{"compound": "antifluorite potassium selenide", "method": "r2SCAN+rVV10", "net magnetic moment [μB per atom]": 0.00}
{"compound": "β-AlB4Lu", "method": "r2SCAN+rVV10", "net magnetic moment [μB per atom]": 0.00}
{"compound": "orthorhombic CsO6TaW", "space_group": "Imma", "method": "r2SCAN+rVV10", "net magnetic moment [μB per atom]": 0.00}
{"compound": "PaMnSi2", "space_group": "Cmcm", "method": "r²SCAN", "net magnetic moment [μB per atom]": 0.00}
{"compound": "monoclinic Mg2SSe2Zn", "space_group": "P21", "method": "r2SCANh", "net magnetic moment [μB per atom]": 0.00}
{"compound": "LiRu2B2", "space_group": "Cmmm", "method": "r²SCAN", "net magnetic moment [μB per atom]": 0.00}
{"compound": "CuGaSnSe4", "space_group": "I-4", "method": "r²SCAN", "net magnetic moment [μB per atom]": 0.00}
{"compound": "Sc3Zr5N8", "space_group": "R-3m", "method": "r²SCAN", "net magnetic moment [μB per atom]": 0.00}
{"compound": "orthorhombic CaTiO3 (calcium titanate)", "space_group": "Amm2", "method": "HSE", "net magnetic moment [μB per atom]": 0.00}
{"compound": "orthorhombic S3Sr2Zn", "space_group": "Pnma", "method": "r²SCAN", "net magnetic moment [μB per atom]": 0.00}
{"compound": "orthorhombic Au3Bi5Na2", "space_group": "Cmc21", "method": "r2SCAN+rVV10", "net magnetic moment [μB per atom]": 0.00}
{"compound": "cubic OY3Zr", "space_group": "Pm-3m", "method": "r²SCAN", "net magnetic moment [μB per atom]": 0.00}